Simulation summary

CaMgAuIn (space group Cmc21) by r2SCAN => mean Bader charge (Ca) 1.37 e, mean Bader charge (Mg) 1.40 e, mean Bader charge (Au) -2.10 e, mean Bader charge (In) -0.67 e
monoclinic FePd6Zn5 (space group C2/m) by r2SCAN => plasma frequency 3.55 eV, rms Fermi velocity 5.10 ×10⁵ m/s, resistivity times mean free path 22.4 ×10⁻¹⁶ Ω m², lowest plasma frequency 2.62 eV, highest plasma frequency 4.72 eV, resistivity times mean free path along best axis 13.8 ×10⁻¹⁶ Ω m²
LaOs2B2 (space group Fddd) by r2SCAN => states at Fermi level with spin-orbit coupling 0.32 per eV per atom, cohesive energy with spin-orbit coupling 6.87 eV/atom
tetragonal Ag2HgF8 (space group P4/mcc) by r2SCAN => hole mass (in the ab plane) 3.3 m_e, hole mass (along c) 2.5 m_e
cubic CuAu7 (space group Fm-3m) by r2SCAN => absorption of a small sphere in water (400 to 700 nm) 32 μm²/μm³, absorption of a small sphere in water (700 to 1350 nm) 0.72 μm²/μm³
tetragonal ScZrFe2 (space group P4/mmm) by r2SCAN => volume 17.1 Å³ per atom
Sr2PuCl8 (space group C2/m) by r2SCAN+U => nearest neighbours (Pu–Cl) 2.55 Å, nearest neighbours (Sr–Cl) 2.86 Å
rhombohedral Ag6TaF12 (space group R-3) by r2SCAN => mean Bader basin volume (Ag) 20.0 Å³, mean Bader basin volume (Ta) 8.7 Å³, mean Bader basin volume (F) 14.4 Å³
cubic Ba3Ru4Ga4 (space group I-43m) by r2SCAN => absorption of a small sphere in water (400 to 700 nm) 20 μm²/μm³, absorption of a small sphere in water (700 to 1350 nm) 5.1 μm²/μm³
orthorhombic CaAg3In3 (space group Pmmn) by r2SCAN => reflectance (450 nm) 67 %, reflectance (550 nm) 67 %, reflectance (633 nm) 71 %, reflectance (650 nm) 72 %
Ni2IrPt2 (space group R-3m) by r2SCAN => calculated band gap 0.00 eV
monoclinic YAg3Sc2Te6 (space group C2/m) by r2SCAN+rVV10 => calculated band gap 0.71 eV